First-principles data

- La_Al near the a-Al<sub>2</sub>O<sub>3</sub>/a-InGa<sub>3</sub>Zn<sub>2</sub>O<sub>8</sub> interface, 0.4 Å into the amorphous InGa3Zn2O8 from interface 1, at a site bonded to 5 O: HSE06 hybrid DFT (remark: one site in one model; this method missed its lab check) isotropic O-17 hyperfine coupling of the atom with the most spin (charge state +1) -82.6 MHz
- extra O atom at an interstitial site near the amorphous La<sub>2</sub>O<sub>3</sub>/amorphous SiO<sub>2</sub> interface, 5.3 Å into the amorphous La2O3 from interface 1, bonded to 3 La + 1 O at charge +2, bonded to 4 La at charge -2: HSE06 hybrid DFT (remark: one site in one model; this method missed its lab check) isotropic O-17 hyperfine coupling of the atom with the most spin (charge state +1) -80.6 MHz